Simulation summary

low-density a-InGaZnO4 model with ρ = 4.75 g·cm⁻³, In atom (neighbours O at 2.06, 2.11, 2.17, 2.19 and 2.25 Å; nearest metal Zn at 2.99 Å; 4.74 Å from the defect) at an O vacancy (charge +1; the missing O was bonded to 2 In and 1 Ga; nearest metals Ga at 1.8 Å, In at 2.3 Å, In at 2.6 Å, Zn at 2.7 Å and Ga at 3.1 Å)
functional: r2SCAN
remark: a learned potential made the glass; this form is never the stable one in HSE06
net s spin on the atom (in its PAW sphere): 0.003 electrons
net p spin on the atom (in its PAW sphere): 0.002 electrons
net d spin on the atom (in its PAW sphere): 0.000 electrons

cubic yttrium(III) oxide (space group Ia-3), migration of the Ge interstitial, path: the lowest for long-range travel, charge +4
functional: r2SCAN
remark: not checked against measurements
migration barrier at a hydrostatic volume change of -1.5%: 1.917 eV
migration barrier at a hydrostatic volume change of +1.5%: 2.104 eV
migration barrier at -2% biaxial strain in the (001) plane in the most favourable orientation: 1.742 eV
migration barrier at +2% biaxial strain in the (001) plane in the most favourable orientation: 1.876 eV
migration barrier at -1% strain under uniaxial stress along [110] in the most favourable orientation: 1.912 eV
migration barrier at +1% strain under uniaxial stress along [110] in the most favourable orientation: 1.933 eV

gas-phase reaction Ru(C2H5)Cp(CO)2 + C6H5OH → Ru(OC6H5)(C2H5)(CO)2 + CpH, second reactant: a molecular model of a phenolic hydroxyl; surface modeled: an oxidised carbon mask, or a resist
functional: transition-state theory with Eckart tunneling on ωB97M-V//ωB97X-D3(BJ)
remark: not checked against measurements; part of the path wasn't followed, so the barrier may be higher
log10 of the rate constant in cm³ molecule⁻¹ s⁻¹ (100 °C, high-pressure limit): -33.5
log10 of the rate constant in cm³ molecule⁻¹ s⁻¹ (200 °C, high-pressure limit): -29.8
log10 of the rate constant in cm³ molecule⁻¹ s⁻¹ (300 °C, high-pressure limit): -27.4
log10 of the rate constant in cm³ molecule⁻¹ s⁻¹ (400 °C, high-pressure limit): -25.7

amorphous indium gallium zinc oxide with an atomic ratio of In:Ga:Zn = 3:1:1, In atom (bonded to 5 O; 2.63 Å from the defect) at an O vacancy (charge +2; the missing O was bonded to 2 In and 1 Zn; nearest metals In at 2.6 Å, In at 2.6 Å, Zn at 2.9 Å, Ga at 3.1 Å and In at 3.5 Å)
functional: LAK on r²SCAN geometries
remark: such values missed their lab check, which had only other elements; a learned potential made the glass; includes a lasting rearrangement of the glass
quadrupole coupling C_Q of ¹¹⁵In: 409 MHz

a single Au adatom on monolayer WSe2
functional: r²SCAN+rVV10
remark: this method missed its lab check on metal adatoms
adsorption energy from the free atom (negative if bound): -0.951 eV

a-In-Sn-Zn-O with an In:Sn:Zn atomic ratio of 1:1:1
functional: DD-RSH-CAM (Thomas-Fermi range)
remark: a learned potential made the glass; not checked against measurements; this method's gaps are too wide, to judge by measurements on In-Ga-Zn oxides; larger cells give narrower gaps
theoretical gap with tail states: 3.64 eV

hydroxylated monoclinic ZrO2(-111), with 4.5 bridging OH per nm², reaction O-H* + Ru(EtCp)2 → O-Ru(EtCp)* + EtCpH (Ru(EtCp)2 = bis(ethylcyclopentadienyl)ruthenium) at a full inhibitor layer of acetylacetone (enol) (bound by Hacac + OH* → C5H7O2* + H2O; 3.0 per nm²), less one molecule per cell,, 1.33 nm² cell, gas at 10 Pa
functional: transition-state theory on rev-vdW-DF2//r²SCAN+rVV10
remark: not checked against measurements; no saddle was found; the products lie above the transition state; the reference layer relaxed to a lower form; with estimated vibrations
log10 of the net rate per site in s⁻¹, ignoring competing reactions (150 °C): -18.4
log10 of the net rate per site in s⁻¹, ignoring competing reactions (250 °C): -15.2
log10 of the net rate per site in s⁻¹, ignoring competing reactions (350 °C): -13.0

(100) face of Cu2O with 5.6 bridging OH groups per square nanometer, as a model of natively oxidized copper, against methylated amorphous SiO2 with 2.8 Si-CH3 and 1.4 OH groups per square nanometer, as a model of SiOCH, initial uptake of bis(ethylcyclopentadienyl)ruthenium after the inhibitor acetic acid (100 Pa; a full layer wherever it stays), precursor partial pressure 10 Pa
functional: transition-state theory on r²SCAN+rVV10 (no better than guessing on published processes)
remark: this method missed its lab check on sticking probabilities; first steps on ideal surfaces, not a film's selectivity; one patch of a glass that a learned potential made; the limits are for a further step that takes 1 s or no time; the slab may have a lower form; this approach missed its lab check on selectivity; uptake on oxidised Cu is rough
lower limit of log10 of the uptake rate on oxidised Cu over that on SiOCH (150 °C): -4.4
lower limit of log10 of the uptake rate on oxidised Cu over that on SiOCH (250 °C): -7.1
lower limit of log10 of the uptake rate on oxidised Cu over that on SiOCH (350 °C): -8.7
upper limit of log10 of the uptake rate on oxidised Cu over that on SiOCH (150 °C): 0.4
upper limit of log10 of the uptake rate on oxidised Cu over that on SiOCH (250 °C): -0.6
upper limit of log10 of the uptake rate on oxidised Cu over that on SiOCH (350 °C): -1.1

the gas-phase dissociative electron attachment e⁻ + V(SH)3 → V(SH)2⁻ + SH
functional: PBE0-D3(BJ)//ωB97X-D3(BJ)
remark: not checked against measurements
thermochemical threshold energy at 0 K: 1.19 eV

reaction cyclo[CH2CH2CH2CHCHCH]* → chd* + H* on N/Ti-terminated TiN(100), chd: 1,3-cyclohexadiene
functional: RPBE//rev-vdW-DF2
activation barrier from the adsorbed reactant: 1.26 eV

substitutional nitrogen impurity (N_O) in amorphous In-Ga-Zn-O of composition In:Ga:Zn = 1:1:4, at an O position whose bonds measured 1.84 and 1.88 Å to Ga and 2.02 and 2.25 Å to Zn before the defect was created
functional: r2SCAN
remark: a learned potential made the glass; not checked against measurements, and a related check on crystals missed; one site in one model; includes a lasting rearrangement of the glass
transition level above valence band (+1/-1): 0.67 eV

gaseous Si(OH)2(OEt)2, name: diethoxydihydroxysilane
functional: binary-encounter-Bethe (BEB) theory on Hartree-Fock orbitals with an ωB97M-V threshold
remark: not checked against measurements
electron-impact ionization rate coefficient (Maxwellian electrons, kT = 2 eV): 1.7e-16 m³/s
electron-impact ionization rate coefficient (Maxwellian electrons, kT = 3 eV): 1.9e-15 m³/s
electron-impact ionization rate coefficient (Maxwellian electrons, kT = 5 eV): 1.6e-14 m³/s
electron-impact ionization rate coefficient (Maxwellian electrons, kT = 10 eV): 1e-13 m³/s